MACE-MPA-0 (machine-learned potential) predicts that SnGe<sub>2</sub>STe<sub>2</sub> (space group Cm) (+2% uniaxial strain along [010]) has an atomic volume of 28 Å3/atom.

MACE-MPA-0 (machine-learned potential) gives HfGeO<sub>4</sub> (space group P2<sub>1</sub>/c) a polycrystalline shear modulus in the Voigt-Reuss-Hill approximation of 98.10 GPa, an E<sub>VRH</sub> of 250.2 GPa, a ν<sub>H</sub> of 0.275, a v<sub>L</sub> (polycrystal) of 6.349 km s⁻¹, an isotropic aggregate V<sub>S</sub> of 3.538 km s⁻¹ and a θ<sub>D</sub>^el of 525.3 K.